Calculated properties

* spinel cadmium aluminate: HSE06 hybrid DFT theoretical least direct gap 4.49 eV, theoretical band gap with spin-orbit coupling 4.49 eV
* anti-CdI2-type Ti2O in P-3m1: DFT (PBEsol) shear modulus 110 GPa, Young's modulus 278 GPa
* GaZrF<sub>7</sub> in P2<sub>1</sub>: r2SCAN meta-GGA volume 12.3 Å³/atom
* CsRbZn<sub>8</sub>Sb<sub>2</sub>Te<sub>6</sub>O<sub>32</sub> in P-1: r2SCAN meta-GGA energy of formation -1.39 eV/atom
* KBa<sub>7</sub>Bi<sub>2</sub>SbTe<sub>3</sub> in P2<sub>1</sub>/m: HSE06 hybrid DFT theoretical least direct gap 1.61 eV, theoretical band gap with spin-orbit coupling 1.30 eV
* MgSb2S4 in C2/m, (001) surface: r2SCAN meta-GGA ionization energy 5.66 eV
* Ti<sub>2</sub>WN<sub>4</sub> in Cmmm: r2SCAN meta-GGA bulk modulus 226 GPa
* Co<sub>5</sub>Cu<sub>3</sub>Al<sub>8</sub> in Pm-3m: r2SCAN meta-GGA volume 12.0 Å³/atom
* Ba<sub>2</sub>LaBO<sub>5</sub> in I4/mcm, (102) surface plane: r2SCAN meta-GGA (remark: perhaps lowered by a distortion) surface energy 0.47 J/m2
* Ca4Ru6O19 in I23, (211) surface: r2SCAN meta-GGA surface energy 1.06 J/m2
* Y<sub>5</sub>IrSn<sub>3</sub> in Pnma: r2SCAN meta-GGA volume 26.7 Å³/atom
* RhPt<sub>2</sub> in Immm, (013) surface plane, slab: large: RPBE adsorption energy of O by RPBE 0.78 eV, adsorption energy of OH by RPBE 0.45 eV, adsorption energy of O less that of OH by RPBE 0.33 eV
* YPtAl in Pnma, (101) surface plane: r2SCAN meta-GGA surface energy 1.31 J/m2
* Ca<sub>24</sub>Sn<sub>3</sub>TeO<sub>32</sub> in Pm-3m: r²SCANh volume 14.4 Å³/atom
* InGa<sub>2</sub>S<sub>4</sub> in Imm2, start: r²SCAN: G0W0@r²SCAN least direct gap by G0W0 from r2SCAN 3.40 eV, excess of the least direct gap over the band gap by G0W0 from r2SCAN 0.08 eV
* K7AsS2 in Cmcm: HSE06+D3 theoretical band gap 1.52 eV
* chalcopyrite cadmium silicon arsenide: SCAN density 5.08 g/cm³; vs experiment: density 5.117 g/cm³ (chalcopyrite, X-ray)
* Pt7Au3Se20 in C2/m, no spin: r²SCAN+rVV10 volume 20.7 Å³/atom
* NbVO<sub>5</sub> in Pnma, (100) surface plane: band alignment in G0W0 (on r²SCAN's bands) ionisation energy by G0W0 9.45 eV, electron affinity by G0W0 5.93 eV
* BiAlWO<sub>6</sub> in P3, nitrogen incorporated on the oxygen sublattice: r²SCAN, against HSE06's band edges defect's donor level, below the conduction-band bottom 2.65 eV, dopant acceptor level above the valence-band top 0.71 eV, defect's deepest level, from the nearer band edge 0.71 eV
* MgC2 in P42/mnm: r²SCAN+rVV10 mean electron mass 0.43 m_e
* Na<sub>2</sub>Cu<sub>2</sub>MgZnTe<sub>4</sub> in Pm: r2SCAN meta-GGA electronic permittivity by r2SCAN 6.86
* Ba<sub>12</sub>TiO<sub>8</sub>(O<sub>2</sub>)<sub>6</sub> in P-4: G0W0@r²SCAN theoretical band gap by G0W0 3.70 eV
* MgZnO<sub>2</sub> in P2/m, (201) surface plane: r2SCAN meta-GGA ionization energy 5.33 eV